DFT results

formula; case; functional; remark; initial-state part of the Sn 3d5/2 shift (relative to Sn bonded to 4 N in gaseous Sn(NMe2)4, after adding the adsorbate-free surface's work function) [eV]
TiN(111), with a full layer of O in the places of the next N, and H on one O in three; "Sn atom (in C6H20N3Sn, which has no bond to the surface; bonded to 3 N) of reacted Sn(NMe2)4 (split into C6H20N3Sn (with H2 from the slab, with no bond to the surface) and C2H7N (with H from the slab, with no bond to the surface)), coverage 1.08 per nm²"; r²SCAN ΔSCF on r²SCAN+rVV10 geometries; "not checked against measurements; an idealized termination; other products may be lower"; -0.25